First-principles data

According to DFT-HSE06, Ag₂MnCl₅ in P1, #1 has a computed maximum gap around the Fermi energy of 1.629 eV, a computed E_LUMO − E_HOMO of 1.629 eV and a maximum atom-resolved spin moment of 3.772 μB. At the DFT-PBEsol level, the (101̄1) surface of Au₃Sb₂ in P3̄m1, #164 (9.5 Å thick film) shows an avg. NN distance rNN of 2.716 Å, a geometric slab thickness excluding atomic radii of 7.258 Å and a minimum interatomic distance of 2.684 Å.